Q: What does PBEsol give for In3Ga2As4Sb (space group R3m) (remark: without LO-TO splitting)?
A: The maximum zone-center phonon frequency (no LO-TO splitting) is 252 cm⁻¹.

Q: What does HSE06 give for Cd substituting for Au in K4AuCuAs2 (space group C2/m) (1 in 4)?
A: The calculated maximum bandgap in the neighbourhood of the Fermi energy is 1.475 eV and the calculated ε(lowest unoccupied) − ε(highest occupied) is 0.000 eV.

Q: What does WC give for a neutral Br monovacancy in Cs2PtCl2Br2 (space group Pmm2) (supercell size: 28 atoms, reference: pure elements) (remark: doubtful: it includes the strain energy of another functional's geometry)?
A: The ΔEf is 2.94 eV.

Q: What does LDA give for the (100) surface of Rh2Pt (space group I4/mmm) (8.1 Å film)?
A: The work function is 5.26 eV.